Calculated properties

gaseous Hhfac, name: hexafluoroacetylacetone (enol) by ωB97M-V//ωB97X-D3(BJ) -> C 2p character of the excess-electron orbital in the relaxed anion 62 %, O 2p character of the excess-electron orbital in the relaxed anion 29 %, F 2p character of the excess-electron orbital in the relaxed anion 5 %, RMS orbital radius of the additional electron in the relaxed negative ion 1.9 Å
bare Ni(110) following hydrogen adsorption, 1.5 × 10¹⁴ cm⁻² H added, reaction H(g) → H(surface), 0.68 nm² cell by RPBE//r2SCAN+rVV10 (remark: r2SCAN+rVV10 missed its lab check; its electronic state is in doubt) -> integral reaction energy at this coverage, averaged from zero coverage -2.42 eV
h-boron nitride (P6₃/mmc), F-on-N substitution by r2SCAN+rVV10 -> N_unpaired (q = +2) 0.0, N_unpaired (q = 0) 0.0, N_unpaired (q = -1) 1, local magnetic moment on the F atom in charge state -1, within its PAW sphere 0.00 μB
the gas-phase dissociative electron attachment e⁻ + IrOCl3 → IrOCl2⁻ + Cl by B2GP-PLYP-D3(BJ)//ωB97X-D3(BJ) (remark: not checked against measurements) -> thermochemical threshold at 0 K -0.56 eV
acid hydrolysis of the Si–N bond in the SiCN cluster model Si(CH₃)(NH₂)₂-NHSiH₃ by aqueous H₃O⁺, 3 further explicit waters, etchant at 1 mol/L, associative path by ωB97M-V/SMD//B3LYP-D4 (remark: this method missed its lab check; in ωB97M-V/SMD it lies below a neighboring minimum, so is no barrier from that side) -> ΔG‡(TS2, H transfer) measured from the separated reactants at 25 °C -7.7 kJ mol⁻¹
bare Ru(0001), reaction Ru(C6H6)(chd) → Ru(chd)* + C6H6* (Ru(C6H6)(chd) = (benzene)(1,3-cyclohexadiene)ruthenium) at a full inhibitor layer of butanethiol (bound by BuSH → C4H9S* + ½ H2; 5.7 per nm²), less one molecule per cell,, 1.57 nm² cell by optB88-vdW//r2SCAN+rVV10 (remark: not checked against measurements; a structure isn't fully relaxed; from a constrained structure, not a true saddle; the true top may be higher) -> transition-state level, with the zero of energy at the separated reactants 1.18 eV, reaction barrier from the adsorbed state 2.02 eV, shift of the transition-state energy by the inhibitor, inhibited less uninhibited surface, each at its best site 3.56 eV
zinc-blende InAs (F-43m), Sn on As's site, charge -1, no free-carrier scattering by PBEsol (partly with r2SCAN force constants) + T-matrix and Boltzmann transport (remark: the same calculation in r2SCAN missed its lab check on dopants that give free carriers; the defect's scattering is probably a little low; the host's gap nearly or wholly closes in this functional) -> lattice thermal conductivity at 300 K for a defect concentration of 1 × 10¹⁷ cm⁻³ 20.8 W/m-K, lattice component of the thermal conductivity at 300 K with 1 × 10¹⁸ defects per cm³ 20.6 W/m-K, κL at 300 K with 1 × 10¹⁹ defects/cm³ 19.3 W/m-K, 300 K lattice thermal conductivity at a defect density of 1E20 cm-3 14.5 W/m-K, phonon thermal conductivity at 300 K and a defect density of 1 × 10²¹ cm⁻³ 8.06 W/m-K
α-cristobalite SiO₂(101) slab terminated by 2.4 Me3SiO and 2.4 OH groups per nm² of surface, surface O atom (bonded to H and Si, and to In of the adsorbate; 3.4 Å below the adsorbate-free surface's top heavy atom) beside intact adsorbed InMe3, coverage 0.61 per nm² by HSE06 ΔSCF on r2SCAN+rVV10 geometries (remark: its lab check passed, but had no case like this; one of several forms of this termination) -> O 1s core-level binding energy (CLBE, from the surface's pre-adsorption vacuum level, aligned to one measured peak) 538.19 eV, binding energy offset of the oxygen 1s photoemission peak from the substrate's own peak 0.96 eV
Al-containing symmetric tilt CSL boundary Σ13 (431)[-111] in fcc-Cu, substituting for Cu, 1.02 solute atoms per nm² by r2SCAN -> nearest-neighbor Al-Cu distance (shortest) 2.51 Å, aluminum solute charge by Bader partitioning 1.50 e, GB expansion along the plane normal, referenced to the clean GB 0.03 Å
free pair of neutral zinc and tungsten atoms, lowest electronic state found, classical scattering by the repulsive part of the potential, by centre-of-mass energy by scalar-relativistic CCSD(T) (remark: not checked against measurements; less sure, as one determinant describes the pair poorly) -> diffusion cross section at 100 eV 4.38 Å², diffusion cross section at 300 eV 2.79 Å²
F/Ge(111) at a coverage of one F on every top-layer Ge atom, etch step (*Ge)2GeF2 + HF(g) → (*Ge)GeF3 + *GeH (HF breaking the Ge-Ge back bond; once the site has reacted with 1 F2), 1.25 nm² cell by HSE06-D3(BJ)//r2SCAN+rVV10 (remark: not checked against measurements; an adsorbed atom starts beneath the surface) -> energy change on adsorption of the intact reactant (negative if bound) -0.27 eV
gas-phase electron-impact dissociative ionization e + C₂H₃F → C₂H₃⁺ + F + 2e, parent molecule: fluoroethylene by r2SCAN-D4//ωB97X-D3(BJ) -> thermochemical threshold at 0 K 13.94 eV
H-containing amorphous SiOCN (11 at.% H, simulated as Si₄₀O₄₀N₁₈C₁₀H₁₄), reaction Si-N + NH3 → Si-NH2 + H-N of one molecule with one Si-N bond, at one 1.75 Å bond picked for a low transition state and for a low product, with the attacked Si bonded to 2 O and 2 N, and the leaving N to 3 Si at angles of 125° and 126° to the bond by r2SCAN+rVV10 (remark: this method missed its lab check on reaction energies; the glass is a bond-switching model) -> overall reaction energy from the free gas molecule and guest-free glass to the product (negative if downhill) -1.08 eV
fluorine-terminated rutile SnO₂(110) at 9.3 F nm⁻², reaction Sn(CH3)* + F* + CH4(g) → Sn(CH3)2* + HF(g) at a top Sn atom (originally bonded to 5 O and 1 F), 1.29 nm² cell by r2SCAN+rVV10 (remark: not checked against measurements; a state may be metastable; sensitive to the slab's thickness) -> ligand uptake energy (negative = exothermic) 3.54 eV
pristine Mo(110), C atom (bonded to 2 H and 2 C; C-C 1.51 to 1.52 Å) of intact adsorbed BuNH2, coverage 0.89 per nm² by PBEsol ΔSCF on r2SCAN+rVV10 geometries (remark: its lab check passed, but had no case like this) -> C 1s binding energy (referenced to the Fermi level, calibrated to one measured line) 284.96 eV
tetragonal P42/nmc HfO₂ with La substituting 6.25% of the cation sites and charge-compensating vacancies on 1.56% of the O sites, clamped to the polar phase's (111) plane at -3% biaxial strain, in its own lowest orientation, one quasi-random Hf30La2O63 cell by r2SCAN+rVV10 (remark: the tetragonal cell is distorted, and is tetragonal only on average) -> average Born effective charge of La 4.21 e, average Born effective charge of Hf 5.23 e, average Born effective charge of O -2.63 e
S on a Ni site at the Σ9 (221)[1-10] symmetric tilt grain boundary of CsCl-structured NiAl, substituting for Ni 1.8 Å from the boundary plane, one solute atom per 0.74 nm² by r2SCAN (remark: not checked against measurements) -> E_seg vs. substitutional solute in bulk NiAl (E_seg < 0: segregation favored) -0.48 eV
amorphous In-Ga-Zn oxide (In:Ga:Zn = 1:3:6), O atom (bonded to 4 Zn; 3.05 Å from the defect) at an O vacancy holding one H (charge +1; as H on metal; the missing O was bonded to 1 In, 1 Ga and 2 Zn; nearest metals Ga at 1.9 Å, Zn at 2.0 Å, Zn at 2.4 Å, In at 2.8 Å and Zn at 3.6 Å) by r2SCAN (remark: not checked against measurements; a learned potential made the glass; without the cell's charged background, about 0.2 eV higher per unit of positive charge; with the core hole its sign may differ) -> O 1s binding energy shift without final-state effects, relative to the O average in the defect-free film 0.47 eV, initial-state O 1s core-level binding energy shift relative to the same atom in the defect-free structure 0.30 eV
free pair of neutral boron and fluorine atoms, lowest electronic state found, spin-unrestricted by scalar-relativistic r2SCAN (remark: spin-contaminated, so the true ground state's may differ) -> Nα − Nβ at R = 0.4 Å 0.00
initially bare amorphous InGaZnO4, after replacing 3.4 O per nm² by 2 Cl each, 1.16 nm² cell by HSE06//r2SCAN+rVV10 (remark: a rebuilt layer, which a real surface needn't reach; one patch of a glass that a learned potential made) -> ΔV_vac relative to the unmodified surface, referenced to the bulk-like potential in the slab interior 0.46 eV
gas-phase dissociative ionization e⁻ + SiMe2(OSiMe3)2 → CH3Si(O)(CH3)OSi(CH3)3 + SiMe3⁺ + 2 e⁻, parent molecule: octamethyltrisiloxane by r2SCAN-D4//ωB97X-D3(BJ) (remark: not checked against measurements) -> thermochemical threshold at 0 K 11.87 eV
the head-to-tail 90° domain wall on (101) in polar orthorhombic (Pca21) ZrO2, a twin that exchanges a and c, by the operation (c,-b,a) by r2SCAN+rVV10 (remark: not checked against measurements) -> σDW 582.2 mJ/m², Em of the whole wall for one step, with O retained in its cation tetrahedron 41.6 mJ/m², threshold electric field for barrierless motion of the entire domain wall at 0 K (O stays in its cation tetrahedron) 5.2 MV/cm, change in polarization across the wall, with oxygen staying in its cation tetrahedron 74.6 μC cm⁻², excess thickness due to the domain wall 3 pm
Si (silicon) (Fd-3m), Shockley partial with its Burgers vector at 90° to the dislocation line, Burgers vector 1/6⟨112⟩, line along ⟨110⟩, glide plane (111), core structure: glide set, with the single-period reconstruction, dipole array with cores 19 Å apart by dielectric-dependent r2SCAN hybrid on r2SCAN geometries (remark: not checked against measurements) -> E_core + Eel + ESF per unit length of dislocation 0.613 eV/Å
P-site-doped InP (F-43m) with 7.3×10²⁰ Se atoms per cm³ (3.7% of that sublattice), periodic array of neutral dopants, at the undoped r2SCAN+rVV10 lattice, no spin-orbit coupling by TASK on r2SCAN geometries (remark: not checked against measurements) -> number of free electrons per dopant atom 1